DFT results

LaFe2Ge2 [I4/mmm]
functional: hybrid DFT (HSE06)
mean density of states in a window of roughly ±0.2 eV centred on EF: 0.318 states/eV per atom

SnSi3 [P-6m2], on the lattice of GeSi3
functional: DFT-LDA
mean density of states in a window of roughly ±0.2 eV centred on EF: 0.116 states/eV per atom

YGeTe [P4/nmm]
functional: DFT (r2SCAN)
mean density of states in a window of roughly ±0.2 eV centred on EF: 0.461 states/eV per atom

NiCo₂Si₂ [P3m1]
functional: DFT (r2SCAN)
mean density of states in a window of roughly ±0.2 eV centred on EF: 0.699 states/eV per atom
orientationally averaged unscreened plasma frequency: 4.358 eV
basal-plane Drude plasma energy ħω_p: 4.757 eV
ωp ∥ c: 3.423 eV
(ρλ)_avg over directions: 10.66 10⁻¹⁶ Ω m²
basal-plane resistivity scaling figure of merit (ρ0λ): 8.864 10⁻¹⁶ Ω m²

HfRu₂B₂ [I4/mmm]
functional: DFT-LDA
mean density of states in a window of roughly ±0.2 eV centred on EF: 0.587 states/eV per atom

FeCoAl2 [Fm-3m], at 10 GPa
functional: DFT (PBEsol)
mean density of states in a window of roughly ±0.2 eV centred on EF: 0.861 states/eV per atom
Fermi velocity averaged over the Fermi surface: 3.040 10⁵ m/s
shear modulus (VRH average): 146.1 GPa
Hill-averaged Young's modulus: 363.5 GPa
elastic tensor component C11: 385.6 GPa
elastic tensor component C12: 161.9 GPa

Au₂SbTe [Amm2]
functional: DFT (r2SCAN)
mean density of states in a window of roughly ±0.2 eV centred on EF: 0.425 states/eV per atom
Fermi velocity averaged over the Fermi surface: 7.498 10⁵ m/s
orientationally averaged unscreened plasma frequency: 5.605 eV
(ρλ)_avg over directions: 14.43 10⁻¹⁶ Ω m²

MgLaPd₂Si [I4̄m2]
functional: hybrid DFT (HSE06)
mean density of states in a window of roughly ±0.2 eV centred on EF: 0.497 states/eV per atom

β-Nb₂N
functional: DFT-LDA
mean density of states in a window of roughly ±0.2 eV centred on EF: 0.404 states/eV per atom

MgScCu₄ [F4̄3m]
functional: DFT-LDA
mean density of states in a window of roughly ±0.2 eV centred on EF: 0.519 states/eV per atom

TiNiSi₄ [R3̄m]
functional: DFT-LDA
mean density of states in a window of roughly ±0.2 eV centred on EF: 0.359 states/eV per atom
shear modulus (VRH average): 86.33 GPa
Hill-averaged Young's modulus: 217.1 GPa
elastic tensor component C11: 242.7 GPa
elastic tensor component C12: 115.4 GPa
elastic tensor component C13: 77.69 GPa

Pd₃Au [I4/mmm], -1.5% (100) biaxial strain
functional: DFT (PBEsol)
mean density of states in a window of roughly ±0.2 eV centred on EF: 1.540 states/eV per atom
Fermi velocity averaged over the Fermi surface: 2.473 10⁵ m/s
energy difference ΔE with respect to the unstrained lattice: 2.917 meV per atom
mean in-plane normal stress in the tension-positive convention: -2.244 GPa

BaAu₂Sn [R3̄m]
functional: rev-vdW-DF2
mean density of states in a window of roughly ±0.2 eV centred on EF: 0.471 states/eV per atom
Fermi velocity averaged over the Fermi surface: 6.714 10⁵ m/s

FeCo₂Ga [Fm3̄m], under uniaxial strain of -0.75% in the [111] direction
functional: DFT-LDA
mean density of states in a window of roughly ±0.2 eV centred on EF: 0.365 states/eV per atom
Fermi velocity averaged over the Fermi surface: 4.945 10⁵ m/s
degree of spin polarisation around EF: 25.50 %
largest single-site spin moment (m_max): 2.653 μ_B

LaZrN₂ [R3̄m], lattice fixed to that of YZrN₂
functional: hybrid DFT (HSE06)
mean density of states in a window of roughly ±0.2 eV centred on EF: 0.194 states/eV per atom
Fermi velocity averaged over the Fermi surface: 9.498 10⁵ m/s

Nb₂PtSi₂ [Immm], lattice fixed to that of Nb₂NiSi₂
functional: hybrid DFT (HSE06)
mean density of states in a window of roughly ±0.2 eV centred on EF: 0.254 states/eV per atom

fluorite-type PtSn₂
functional: optB88-vdW
mean density of states in a window of roughly ±0.2 eV centred on EF: 0.392 states/eV per atom
Fermi velocity averaged over the Fermi surface: 8.658 10⁵ m/s

YOs [P6₃/mmc]
functional: r2SCAN+D3(BJ)
mean density of states in a window of roughly ±0.2 eV centred on EF: 0.361 states/eV per atom
Fermi velocity averaged over the Fermi surface: 7.684 10⁵ m/s

HfNbPtS₆ [P3m1]
functional: hybrid DFT (HSE06)
mean density of states in a window of roughly ±0.2 eV centred on EF: 0.184 states/eV per atom

CaSc₂Rh₃ [P4/mmm], lattice fixed to that of CaSc₂Pt₃
functional: DFT (PBEsol)
mean density of states in a window of roughly ±0.2 eV centred on EF: 0.398 states/eV per atom

HfZrRh₆ [P4/mmm], lattice fixed to that of HfNbRh₆
functional: BEEF-vdW
mean density of states in a window of roughly ±0.2 eV centred on EF: 0.865 states/eV per atom

TiRuRhSn [F4̄3m]
functional: DFT (PBEsol)
mean density of states in a window of roughly ±0.2 eV centred on EF: 1.190 states/eV per atom
Fermi velocity averaged over the Fermi surface: 1.903 10⁵ m/s
orientationally averaged unscreened plasma frequency: 2.985 eV
(ρλ)_avg over directions: 11.39 10⁻¹⁶ Ω m²

La₂Ru₂Zn [Immm]
functional: hybrid DFT (HSE06)
mean density of states in a window of roughly ±0.2 eV centred on EF: 0.321 states/eV per atom

ZnInGaGeN4 [Pm], on the lattice of ZnInGaSnN4
functional: optB88-vdW
mean density of states in a window of roughly ±0.2 eV centred on EF: 0.029 states/eV per atom